Be2B2O5 (space group Cmc21) by r2SCAN => density 3.09 g/cm³, energy above competing phases 71 meV/atom, cohesive energy 6.49 eV/atom